Calculated properties

## Sr2HfZrO6 [C2/m]
hybrid DFT (HSE06) results
remark: doubtful: it includes the strain energy of another functional's geometry
mixing enthalpy with respect to Imma SrHfO₃ and Imma SrZrO₃: 0.154 meV atom⁻¹